cuprite (copper(I) oxide)
functional: r²SCAN
average Bader volume of Cu: 13.9 Å^3
average Bader volume of O: 10.5 Å^3

triclinic C20H24N4O8 (No. 2)
functional: r2SCAN+rVV10
average Bader volume of C: 8.9 Å^3
average Bader volume of H: 4.8 Å^3
average Bader volume of O: 17.9 Å^3
average Bader volume of N: 14.2 Å^3

rhombohedral PuNaTeSe (No. 160)
functional: r2SCAN+rVV10
average Bader volume of Na: 9.9 Å^3
average Bader volume of Pu: 22.4 Å^3
average Bader volume of Te: 46.1 Å^3
average Bader volume of Se: 38.6 Å^3

monoclinic K3RbCs2H6 (No. 12)
functional: r2SCAN+rVV10
average Bader volume of Cs: 40.1 Å^3
average Bader volume of Rb: 31.4 Å^3
average Bader volume of K: 24.5 Å^3
average Bader volume of H: 20.5 Å^3